r2SCAN run on NiCo4MnYb3 in Imma finished: density = 10.39 g/cm3, E_hull (compound itself excluded from the hull) = 47 meV per atom, cohesive energy (E_coh) = 3.74 eV/atom, total density of states (TDOS) at EF = 1.30 per eV per atom
HSE06 run on Ta4Cd3HgO14 in Pmna finished: volume = 13 Å3/atom
r2SCAN run on Na7EuBe8SiO32As7 in I-4 (remark: the magnetic order is undecided) finished: maximum atomic magnetic moment μ_max = 6.73 μ_B, magnetization = 0.12 T, lowest energy among non-FM spin configurations, referenced to FM = 0.0 meV per magnetic atom
r2SCAN run on Co19Si8B4 in C2, (111) face finished: surface energy σ = 2.4 J/m2
r2SCAN run on Rh2Co in Immm, interstitial H atom finished: net cell magnetic moment change ΔM for one added H atom = -0.25 μ_B, total moment difference M_tot(host) − M_tot(host + one H atom) = 0.25 μ_B
r2SCAN run on V3B4 in Immm, (112) face finished: vacuum work function = 4.7 eV
G0W0 from r²SCAN run on Be6BCl3F12 in R3m, gap: G0W0 finished: theoretical smallest direct gap from G₀W₀, neglecting the electron–hole interaction = 9.44 eV
HSE06 run on BeCdS2 in I-42d finished: volume = 19 Å3/atom